Simulation summary

Crystal	Space group	System	Functional	Remark	¹⁴N Fermi contact hyperfine constant [MHz]	Nitrogen-14 anisotropic hyperfine parameter (A∥ − a)/2 [MHz]	e²Qq/h (¹⁴N) [MHz]	net unpaired spin inside the atomic Voronoi polyhedron [electrons]
beta-Si3N4	P63/m	C on Si's site next to a vacancy of Si, charge 0, spin 1, about C1 symmetry, nucleus: N with 2 Si at 1.70 to 1.72 Å, with the most spin	PBEsol on HSE06 geometries	the ground state is unsure	15.4	13.2	2.67	0.578